First-principles data

| Crystal | Space group | Case | Functional | Result |
|---|---|---|---|---|
| ordered Sc2Te0.5S2.5 | C2 | - | r2SCANh | calculated band gap 1.95 eV |
| RbMg2BiTe (rubidium magnesium bismuth telluride) | Pnma | - | r2SCAN+rVV10 | bulk modulus 25 GPa |
| Ti3Te2O12 (10-14) surface | R-3 | - | DFT (r2SCAN) | surface energy 0.93 J/m² |
| KZr2Se3S | Cmcm | - | r2SCAN+rVV10 | density 4.06 g/cm³; energy above competing phases 92 meV/atom; cohesive energy 5.04 eV/atom; states at Fermi level 0.23 per eV per atom |
| Y2RhIrW2O12 | Pc | - | DFT (r2SCAN) | volume 11.8 Å³ per atom |
| Nb3VCo2Ni2Sn4 | Cmm2 | - | DFT (r2SCAN) | volume 17.4 Å³ per atom |
| Cd3Hf5O13 (cadmium hafnium oxide) | R-3 | - | DFT (r2SCAN) | formation energy -2.97 eV per atom |
| Ba6BiAl(BO3)6 | R-3 | - | r2SCAN+rVV10 | volume 13.7 Å³ per atom |
| Zr5C3S2 (01-18) surface | R-3m | - | DFT (r2SCAN) | surface energy 1.97 J/m² |
| rhombohedral nickel monoselenide (10-11) surface | - | - | DFT (r2SCAN) | surface energy 0.60 J/m² |
| Cs2K2PdTe2Cl2 | Pbam | - | DD-r2SCANH with spin-orbit coupling | excess of the least direct gap over the band gap by DD-r2SCANH 0.72 eV |
| NiCu4Zn intermetallic | C2 | - | DFT (r2SCAN) | volume 11.5 Å³ per atom |
| K2MgH4 (potassium magnesium hydride) | Pnma | (013) surface | DFT (r2SCAN) | surface energy 0.24 J/m² |
| Ta7MoSi16 | P222 | (111) surface | DFT (r2SCAN) | surface energy 1.99 J/m² |
| Bi2Ge4O11 | P4_2/m | - | r2SCAN, with faces that a learned potential relaxed and DFT didn't | formation energy of a 5 nm particle, from slabs that a learned potential relaxed and DFT didn't -1.484 eV per atom |
| Cs3Cu3Sb2O8 | R-3m | - | DFT (r2SCAN) | magnetic moment 0.00 μB per atom |